Calculated properties

Formula; Space group; System; Functional; Result; experiment
ferroelectric LiNbO3; -; -; HSEsol; "polycrystalline shear modulus G 73.6 GPa; polycrystalline elastic modulus E 184 GPa; polycrystalline Poisson's ratio ν 0.251; elastic tensor component C11 219 GPa; elastic tensor component C12 63.1 GPa; elastic tensor component C13 74.0 GPa"; shear modulus 66.86 GPa (trigonal, single crystal, 298 K, Hill average of single-crystal constants, adiabatic, ultrasonic pulse), Young's modulus 170 GPa, Poisson's ratio 0.25, C11 201.6 GPa (trigonal, single crystal, 293 K, ultrasonic), C12 53 GPa (single crystal, constant field), C13 75 GPa (trigonal, single crystal, 293 K, ultrasonic)
Bi2CdS4; C2/m; geometry optimized at the r²SCAN+rVV10 level; LAK; theoretical minimum direct energy gap 2.12 eV; -